First-principles data

formula  symmetry  system  functional  remark  result
Cd₄Sn₅GeO₁₆  P-1  neutral V(Cd) (site 2 of 2), cell size N_atoms = 26  PBEsol  -  theoretical gap between filled and empty levels 0.000 eV
Ge₅Si  P2₁  Al(Ge) (site 2 of 5), sublattice concentration 1/20  PET-MAD-S 1.6 (machine-learned potential)  -  substitution energy 0.23 eV
CdZn₄S₂Se₃(11-20) surface  R3m  7.9-Å-thick slab  optB86b-vdW  -  ionization energy 5.96 eV
BaAuBiSe₃(001) surface  P2₁/m  9.1-Å-thick slab  r²SCAN  doubtful: it includes the strain energy of another functional's geometry  surface energy 0.28 J/m2
Sr₄N₂HBr  R-3m  neutral V(H), 32-atom supercell, elemental reference states  PET-OMat-S (machine-learned potential)  -  formation energy 1.11 eV
LaIrPd  Imma  -  PET-OMAD-S (machine-learned potential)  -  shear modulus (Hill average) 43.93 GPa; Young's modulus (Hill average) 119.4 GPa; Poisson's ratio (Hill average) 0.359; longitudinal speed of sound in a polycrystal 3.959 km/s; transverse speed of sound in a polycrystal 1.856 km/s; elastic Debye temperature 233.2 K
Li₂FeBr₄  Cmmm  Cr(Fe), sublattice concentration 1/4  HSE06  doubtful: the run may have ended in a false, metastable or unconverged electronic or spin state  theoretical gap between filled and empty levels 2.848 eV
Ga₄AlSb₅  I-4m2  -  PBEsol  -  elastic constant C33 80.96 GPa; elastic constant C44 38.80 GPa; Poisson's ratio (Hill average) 0.253; Vickers hardness (empirical estimate) 4.667 GPa; longitudinal speed of sound in a polycrystal 4.197 km/s; transverse speed of sound in a polycrystal 2.415 km/s